Simulation summary

[RPBE//rev-vdW-DF2] Ir(PF3)3 adsorbed on Si-terminated IrSi(011) (axes b < a < c) (remark: the same calculation in rev-vdW-DF2 missed its lab check): formation energy (against Ir(s), HF(g), PH3(g) and H2(g)) = -5.23 eV
[rev-vdW-DF2] Ni(C2H5)Cl adsorbed on Ni(111) (remark: this method missed its lab check): formation energy (against Ni(s), CH4(g), HCl(g) and H2(g)) = 0.53 eV
[r2SCAN+rVV10//rev-vdW-DF2] O(ads) on Mo(111) (remark: the same calculation in rev-vdW-DF2 missed its lab check): formation energy (against H2O(g) and H2(g)) = -1.38 eV
[rev-vdW-DF2] CH2 adsorbate on Ru(0001) precovered with ethylcyclopentadienyl at an areal density of 1.9 nm⁻², 1.59 nm² cell (remark: this method missed its lab check on clean surfaces): formation energy (against CH4(g) and H2(g)) = 0.51 eV
[r2SCAN+rVV10//rev-vdW-DF2] adsorbed CCH2OH on Co(0001) (remark: the same calculation in rev-vdW-DF2 missed its lab check): formation energy (against CH4(g), H2O(g) and H2(g)) = 2.83 eV
[r2SCAN meta-GGA] nitrogen-on-oxygen substitutional defect in InGaZnO4 (amorphous), at an O site originally bonded to Ga at 1.84 Å, Zn at 1.96 Å, In at 2.19 Å, Fermi level at the conduction band minimum, against ½N2 and ½O2 (remark: a learned potential made the glass; not checked against measurements, and a related check on crystals missed; a single hole may be bound too weakly; one site in one model): formation energy (charge 0) = 4.36 eV
[DD-PBE0] F_O defect in a-In-Zn-O (In/Zn = 5/1), at an O site originally bonded to Zn at 1.93 Å, In at 2.10 Å, In at 2.14 Å, Fermi level at the conduction band minimum, against ½F2 and ½O2 (remark: a learned potential made the glass; not checked against measurements; one site in one model; the ion has left its site, so it's more like an interstitial near a neutral vacancy; includes a lasting rearrangement of the glass): formation energy (charge -1) = 0.18 eV
[r2SCAN+rVV10//rev-vdW-DF2] CHCH2CCCH adsorbed on Rh(211) (remark: the same calculation in rev-vdW-DF2 missed its lab check; the slab's lower magnetic state isn't used): formation energy (against CH4(g) and H2(g)) = 5.14 eV